{"compound": "alpha-cristobalite O2Si", "space_group": "P4_12_12, tetragonal", "system": "+3% shear deformation between [001] and [110]", "method": "HSE06+BSE", "binding energy E_b of the lowest-energy direct exciton [eV]": 1.366, "n at 589 nm including e–h interaction": 1.566, "experimental value": "unstrained O2Si (low-cristobalite, P41212): refractive index = 1.487 (at 589 nm, 298 K, synthetic, mean index, white light, immersion); unstrained O2Si (α-quartz, P3121): exciton binding energy = 0.6 eV (single crystal, approximate, absorption edge minus first exciton peak)"}
{"compound": "Ga3Al4P6As", "space_group": "R3m", "system": "+1.2% biaxial strain in the (0001) plane", "method": "r²SCAN", "volume per atom [Å³ per atom]": 21}
{"compound": "CoPt4Ni3", "space_group": "I4/mmm", "system": "at 3 GPa", "method": "TPSS", "net spin moment [μB per atom]": 0.7}
{"compound": "Bi2CdS4", "space_group": "R-3m, rhombohedral", "system": "[1-100] axis strained uniaxially by +0.75%", "method": "rev-vdW-DF2", "electron effective mass m* [m_0]": 0.21}